## Ag3RuCl6 [P21/c]
r²SCAN+rVV10 results
formation enthalpy: -0.72 eV atom⁻¹

## ZrSnGe [I4$_1$/amd]
r²SCAN results
formation enthalpy: -0.48 eV atom⁻¹

## beryllium difluoride [P4$_2$/mnm]
r²SCAN0 results
formation enthalpy: -3.59 eV atom⁻¹
experiment: BeF2 (α (hexagonal, α-quartz type)): formation enthalpy = -245.4 kcal/mol, or -3.547 eV/atom (298 K, calorimetry plus transition enthalpy)

## Ru$_2$Pd$_3$Sb$_5$ [Pmn2$_1$]
r²SCAN+rVV10 results
formation enthalpy: -0.32 eV atom⁻¹

## Nb$_2$VSe$_9$ [P2$_1$/m]
r²SCAN+rVV10 results
formation enthalpy: -0.74 eV atom⁻¹

## SrScO2 [C2/c]
r²SCAN results
formation enthalpy: -3.15 eV atom⁻¹

## ordered Ge$_{0.5}$Si$_{0.5}$Se$_2$ [P2$_1$/c]
r²SCAN results
formation enthalpy: -0.42 eV atom⁻¹

## Co3CuSb12 [R-3]
r²SCAN results
formation enthalpy: -0.06 eV atom⁻¹